Calculated properties

- Cd1 S4 Zn3 in P-43m: MACE-MPA-0+D3(BJ) (machine-learned potential) shear modulus (VRH average) 24.80 GPa, Young's modulus E in the Hill approximation 66.80 GPa, elastic stiffness constant C11 89.60 GPa, elastic stiffness constant C12 64.14 GPa, elastic stiffness constant C44 38.68 GPa